DFT results

BaAuIn (P6̄2m, #189); DFT-r2SCAN; single-crystal elastic constant C11: 46.2 GPa; single-crystal elastic constant C12: 26.0 GPa; single-crystal elastic constant C13: 42.4 GPa; single-crystal elastic constant C33: 65.3 GPa; single-crystal elastic constant C44: 27.1 GPa
ZnNi₃B₄O₁₀ (P1, #1); r²SCAN+U; single-crystal elastic constant C44: 78.4 GPa; single-crystal elastic constant C55: 45.8 GPa; single-crystal elastic constant C66: 48.0 GPa; single-crystal elastic constant C14: 0.7 GPa; single-crystal elastic constant C15: 16.1 GPa; single-crystal elastic constant C16: -6.2 GPa
SrB₄O₆F₂ (P1̄, #2); DFT-r2SCAN; single-crystal elastic constant C11: 88.0 GPa; single-crystal elastic constant C12: 2.7 GPa; single-crystal elastic constant C13: 1.0 GPa; single-crystal elastic constant C22: 211 GPa; single-crystal elastic constant C23: 8.1 GPa; single-crystal elastic constant C33: 56.5 GPa
Sc₄SnBiTe₂ (P2/m, #10); r²SCAN+rVV10; single-crystal elastic constant C44: 53.7 GPa; single-crystal elastic constant C55: 53.3 GPa; single-crystal elastic constant C66: 39.8 GPa; single-crystal elastic constant C15: -17.3 GPa; single-crystal elastic constant C25: 17.7 GPa; single-crystal elastic constant C35: 0.0 GPa
MgInGa (Amm2, #38); DFT-r2SCAN; single-crystal elastic constant C11: 77.3 GPa; single-crystal elastic constant C12: 40.4 GPa; single-crystal elastic constant C13: 37.4 GPa; single-crystal elastic constant C22: 65.8 GPa; single-crystal elastic constant C23: 42.6 GPa; single-crystal elastic constant C33: 69.7 GPa
Sr₃Co₂TiO₉ (C2, #5); r²SCAN+U; single-crystal elastic constant C44: 74.8 GPa; single-crystal elastic constant C55: 76.0 GPa; single-crystal elastic constant C66: 84.1 GPa; single-crystal elastic constant C15: 11.2 GPa; single-crystal elastic constant C25: -14.1 GPa; single-crystal elastic constant C35: -5.7 GPa
Ba₂Co₂Ge₂N (P1̄, #2); DFT-r2SCAN; single-crystal elastic constant C11: 113 GPa; single-crystal elastic constant C12: 29.1 GPa; single-crystal elastic constant C13: 34.0 GPa; single-crystal elastic constant C22: 130 GPa; single-crystal elastic constant C23: 28.5 GPa; single-crystal elastic constant C33: 69.1 GPa
Ta₂VSi₂ (P4/mbm, #127); DFT-r2SCAN; single-crystal elastic constant C11: 371 GPa; single-crystal elastic constant C12: 109 GPa; single-crystal elastic constant C13: 156 GPa; single-crystal elastic constant C33: 330 GPa; single-crystal elastic constant C44: 169 GPa; single-crystal elastic constant C66: 141 GPa
Ca₂Au₂InGa₃ (Cm, #8); DFT-r2SCAN; single-crystal elastic constant C11: 129 GPa; single-crystal elastic constant C12: 45.3 GPa; single-crystal elastic constant C13: 36.0 GPa; single-crystal elastic constant C22: 135 GPa; single-crystal elastic constant C23: 58.9 GPa; single-crystal elastic constant C33: 106 GPa
MgCd2S3 (Imm2); DFT-r2SCAN; single-crystal elastic constant C44: 27.5 GPa; single-crystal elastic constant C55: 27.5 GPa; single-crystal elastic constant C66: 10.1 GPa
CaZr(AsO₄)₂ (I4̄m2, #119); DFT-r2SCAN; single-crystal elastic constant C11: 258 GPa; single-crystal elastic constant C12: 46.8 GPa; single-crystal elastic constant C13: 98.0 GPa; single-crystal elastic constant C33: 365 GPa; single-crystal elastic constant C44: 69.7 GPa; single-crystal elastic constant C66: 24.9 GPa
thortveitite-type scandium disilicate; DFT-r2SCAN; single-crystal elastic constant C11: 317 GPa; single-crystal elastic constant C12: 108 GPa; single-crystal elastic constant C13: 127 GPa; single-crystal elastic constant C22: 240 GPa; single-crystal elastic constant C23: 141 GPa; single-crystal elastic constant C33: 268 GPa
Bi₂Ge₃Se₆ (R3m, #160); r²SCAN+rVV10; single-crystal elastic constant C11: 72.5 GPa; single-crystal elastic constant C12: 26.4 GPa; single-crystal elastic constant C13: 19.0 GPa; single-crystal elastic constant C33: 36.8 GPa; single-crystal elastic constant C44: 22.5 GPa; single-crystal elastic constant C14: -12.0 GPa
Ba3In2As4 (C2/c); r²SCAN+rVV10; single-crystal elastic constant C44: 17.7 GPa; single-crystal elastic constant C55: 20.2 GPa; single-crystal elastic constant C66: 22.5 GPa; single-crystal elastic constant C15: 2.9 GPa; single-crystal elastic constant C25: -0.8 GPa; single-crystal elastic constant C35: -8.1 GPa
C₂₆H₃₄Ag₂N₁₀O₆ (P1̄, #2); r²SCAN+rVV10; single-crystal elastic constant C24: 1.2 GPa; single-crystal elastic constant C25: -0.3 GPa; single-crystal elastic constant C26: 6.9 GPa; single-crystal elastic constant C34: -1.3 GPa; single-crystal elastic constant C35: 0.0 GPa; single-crystal elastic constant C36: 0.2 GPa
RbLi₂BiCl₆ (R3̄, #148); r²SCAN+rVV10; single-crystal elastic constant C15: 2.3 GPa